DFT results

Compound, Symmetry, Case, Functional, Remark, Result
V₂Mo₁₃(001) surface, #2, -, DFT (r2SCAN), -, surface energy 3.19 J/m²
CdGa4Sb4Se, R3m, -, "r²SCAN+rVV10, averaged at 300 K", -, mean hole mass 0.40 mₑ
PtIn, #12, -, revTPSS, -, magnetic moment 0.00 μB per atom
NaNdS₂, #166, "neutral sulfur vacancy, S-rich regime", r²SCAN+rVV10, -, formation energy 5.15 eV
W₂OsAl₂, #139, -, DFT (r2SCAN), -, shear modulus 96 GPa; Young's modulus 253 GPa
SrGaSn, #194, -, DFT-PBEsol, -, shear modulus 29 GPa; Young's modulus 71 GPa
CaB₂O₄, #60, -, DD-r²SCANH, -, calculated band gap 9.25 eV
Ti₂CoRh, #123, -, DFT (r2SCAN), -, magnetic moment 0.00 μB per atom
Ti₄TaV(110) surface, #12, -, DFT (r2SCAN), -, work function 3.61 eV
Hf3P, I-4, -, DFT (r2SCAN), -, shear modulus 84 GPa; Young's modulus 210 GPa
ThNi₃Si₂, #74, -, DFT (r2SCAN), -, mean surface energy of the equilibrium shape 1.47 J/m²; share of the equilibrium shape on its main form of face 32.2 %; flatness of the equilibrium shape 1.02; elongation of the equilibrium shape 1.04; sphericity of the equilibrium shape 0.94; formation energy of a 5 nm particle -0.471 eV per atom
Ba7ScW8O32, P1, -, B3LYP, the magnetic order is undecided, magnetic moment 0.02 μB per atom
Cd3SbO4(BO3), Pna21, -, DFT (r2SCAN), -, magnetic moment 0.00 μB per atom
MgRh3B2, P6/mmm, (10-10) surface, DFT (r2SCAN), -, surface energy 1.86 J/m²
Hg₃ZnSe₄, #121, -, DFT (r2SCAN), -, volume 27.6 Å³ per atom
L10 MnGa(101) surface, -, -, the study of adsorption in BEEF-vdW (on RPBE's structures), -, spread of the adsorption energy of COOH over BEEF-vdW's ensemble 0.22 eV; spread of the adsorption energy of COOH less that of HCOO over BEEF-vdW's ensemble 0.22 eV; spread of the adsorption energy of HCOO over BEEF-vdW's ensemble 0.27 eV
HfTa₂C(100) surface, #65, -, r²SCAN+rVV10, -, work function 4.61 eV
In₃Se, #166, -, r²SCAN+rVV10, -, density 6.73 g/cm³; energy above competing phases 50 meV/atom; cohesive energy 2.94 eV/atom; states at Fermi level 0.35 per eV per atom
Zr₃Ti₂Ga₃(213̄1) surface, #193, -, DFT (r2SCAN), -, surface energy 1.98 J/m²
Ca2BiGaO6, P21/c, -, DFT (r2SCAN), -, formation energy -2.21 eV per atom
PdTe₂, #164, -, r²SCAN+rVV10, -, "barrier to sliding 14.56 meV/Å²; barrier to sliding, at the harder gap if there are two 14.56 meV/Å²"
TiCrC₂(101̄4) surface, #166, -, DFT (r2SCAN), -, adsorption energy of whole H2 in r2SCAN -0.15 eV
Mn5Pd10In4Sb, R-3m, (01-18) surface, DFT (r2SCAN), -, surface energy 1.31 J/m²
Cu₈Hg₃Ge₄RuTe₈S₈, #44, -, DFT (r2SCAN), -, volume 23.5 Å³ per atom
HfTi3O8, P2/c, Co on Ti's site, "r²SCAN, against HSE06's band edges", -, "defect's donor level, below the conduction-band bottom 3.29 eV; depth of Co's deepest level 1.89 eV; defect's acceptor level, above the valence-band top 1.67 eV"
Hg4GeS6, Cc, -, hybrid DFT (HSE06), -, calculated band gap 1.19 eV
BiAuO2, P21/m, -, hybrid DFT (HSE06), -, calculated least direct gap 2.67 eV; calculated band gap with spin-orbit coupling 1.74 eV; density 10.18 g/cm³; energy above competing phases 26 meV/atom
Zr₆CoSb₂, #189, -, DFT (r2SCAN), -, elongation of the equilibrium shape 1.06; flatness of the equilibrium shape 1; share of the equilibrium shape on its main form of face 40.4 %; mean surface energy of the equilibrium shape 1.62 J/m²; formation energy of a 5 nm particle -0.342 eV per atom; sphericity of the equilibrium shape 0.96
Ba₂Sc₂O₅, #55, -, DFT (r2SCAN), -, electronic permittivity by r2SCAN 4.10
LiAuS(131) surface, #70, -, r²SCAN+rVV10, -, surface energy 0.64 J/m²
ScGa₃(NO₂)₄(NO₃)₁₆, #82, -, HSE06+D3, -, calculated band gap 3.86 eV
Hf3Se2, P63/mmc, -, DFT (r2SCAN), -, density 11.41 g/cm³; energy above competing phases 0 meV/atom; cohesive energy 5.97 eV/atom; states at Fermi level 0.21 per eV per atom